First-principles data

crystal; symmetry; theory; bulk modulus [GPa]
trigonal Ti2N (dititanium nitride); P-31m; MACE-MPA-0 (machine-learned potential); 195